Computed values

With r2SCAN meta-GGA, we obtain for the (210) surface of LaCoSi (space group P213) (no spin) a surface energy γ of 1.40 J/m2.
With r2SCAN+rVV10, we obtain for Ag2 Hg1 S2 Sn1 Te2(100) (space group C2) (remark: may be polar) a surface energy γ of 0.73 J/m2.
Calculations on the (101) surface of Li2Cu2HgZnSn2S8 (space group P-4) with r2SCAN meta-GGA yield a surface energy γ of 0.49 J/m2.
With r2SCAN meta-GGA, we obtain for Al1 Cs1 Ge1 O4(011) (space group Pma2) a surface energy γ of 0.94 J/m2.
With r2SCAN meta-GGA, we obtain for the (10-10) surface of Na3AgY4CdF18 (space group P3) a surface energy γ of 0.60 J/m2.
Calculations on the (021) surface of MnMoN2 (space group Pbcm) with r2SCAN meta-GGA (remark: perhaps lowered by a distortion) yield a surface energy γ of 2.21 J/m2.
With r2SCAN meta-GGA, we obtain for Cu2 Ga2 Pt3(110) (space group Ibam) a surface energy γ of 1.26 J/m2.
With r2SCAN meta-GGA, we obtain for potassium orthomolybdate(20-1) (space group C2/m) a surface energy γ of 0.25 J/m2.
With r2SCAN meta-GGA, we obtain for the (11-2) surface of SrCa(O2)(OH)2 (space group C2/m) a surface energy γ of 0.48 J/m2.
With r2SCAN meta-GGA, we obtain for the (331) surface of ZnBeTe2 (space group Cmmm) a surface energy γ of 0.27 J/m2.
With r2SCAN meta-GGA, we obtain for B7 Be1 La2(211) (space group P4bm) a surface energy γ of 1.67 J/m2.
With r2SCAN+U, we obtain for copper metagermanate(10-2) (space group P2_1/c) a surface energy γ of 0.68 J/m2.
With r2SCAN meta-GGA, we obtain for Cu1 S3 V1(001) (space group Pnma) a surface energy γ of 0.12 J/m2.
Calculations on Ag1 Cl4 Nd1(10-11) (space group P3) with r2SCAN+rVV10 yield a surface energy γ of 0.44 J/m2.
Calculations on La1 N1 Ru2 Sn1(110) (space group Cmcm) with r2SCAN meta-GGA yield a surface energy γ of 1.42 J/m2.
Calculations on Mo1 Na1 S1 Se1(001) (space group P-1) with r2SCAN meta-GGA (remark: may be polar) yield a surface energy γ of 0.67 J/m2.